Simulation summary

1. Ca2AuO2Cl in R-3m, rhombohedral: r²SCAN formation energy per atom -2.4 eV atom⁻¹
2. YTiAl in I4/mmm: r²SCAN formation energy per atom -0.3 eV atom⁻¹
3. CaYNiGa3 in I-4m2, tetragonal: PBEsol formation energy per atom -0.6 eV atom⁻¹
4. ordered Ge0.75Si0.25O2 in C2/m, monoclinic: r²SCAN formation energy per atom -2.1 eV atom⁻¹
5. CsNdIr4Si4 in P4mm, tetragonal: r²SCAN formation energy per atom -0.7 eV atom⁻¹
6. NaSr2Zr2Zn8 in R3m: PBEsol formation energy per atom -0.2 eV atom⁻¹
7. Ca8Hf3GeO16 in P21/m, monoclinic: r²SCAN formation energy per atom -3.3 eV atom⁻¹
8. SrO in P63/mmc, hexagonal: r²SCAN formation energy per atom -2.9 eV atom⁻¹; vs lab value: SrO (rock salt, Fm-3m): formation enthalpy = -141 kcal/mol